DFT results

- CuAu2Sn4 in R-3m: GGA-PBEsol compression modulus 84 GPa
- Ge2SnSSe2 in C2, C2 order with 56% unlike pairs: GGA-PBEsol (remark: doubtful: it relaxed to a cell whose proportions differ from the given one's by over 8%) maximum zone-centre vibrational frequency of the computational cell 213.0 cm^-1, energy relative to the ordered Imm2 structure -4.132 meV per atom
- Na6GeSO8 in I4_1/amd: GGA-PBEsol effective mass of electrons 0.50 mₑ
- NiSc5Mg4 in P4/mmm, +1% uniaxial strain along [001]: r²SCAN atomic volume 21.9 Å^3/atom
- SnMg2S2Te in P3m1: PET-MAD-S 1.6 (machine-learned potential) (remark: without LO-TO splitting) highest optical phonon frequency at Γ 317 cm^-1
- Ag2BaSiO3Se in Cmm2: HSE06 calculated band gap E_g 1.33 eV
- TaBiCa2O6 in Amm2: MACE-MPA-0+D3(BJ) (machine-learned potential) lowest optical phonon frequency at Γ (imaginary shown as negative) -45.20 cm^-1
- CoPt3 in Pm-3m: PBEsol+DMFT maximum long-time d-shell magnetic moment in the paramagnetic phase 1.673 Bohr magnetons, maximum equal-time d-shell moment 1.944 Bohr magnetons, quasiparticle mass enhancement 3.480
- VTaCuO6 in P-1, P-1 order with 67% unlike pairs: LDA+U (remark: not the ground state; doubtful: it includes the strain energy of another functional's geometry) energy relative to the ordered P1 structure -6.409 meV per atom
- Ni4PtFe in C2/m: GGA-PBEsol atomic volume 11.4 Å^3/atom
- SiH3F in P21/c: HSE12s calculated minimum direct energy gap 7.785 eV
- TiFe4In in F-43m, +2.4% biaxial strain in the (111) plane, other dimensions held: OFR2 (remark: doubtful) net magnetization 1.11 μ_B/atom